Calculated properties

Task: estimate the PBEsol + Kubo-Greenwood result for amorphous solid Ir₃₅Si₆₅ (melt-quenched, atoms at rest) (remark: the same calculation in r2SCAN missed its lab check on glasses; the true value may be far higher, owing to localization; such Si-rich glasses come out far too low; a learned potential made the glass).
Answer: residual resistivity ρ_0 408 uOhm cm

Q: What does r²SCAN give for an In atom (bonded to 5 O at 2.07 to 2.20 Å) in amorphous InGaZnO₄ with a low mass density of 5.53 g cm⁻³ (defect-free, quenched sample 5) (remark: such values missed their lab check, which had only other elements; a learned potential made the glass)?
A: The C_Q(¹¹⁵In) is 166 MHz and the electric-field-gradient (EFG) asymmetry η is 0.59.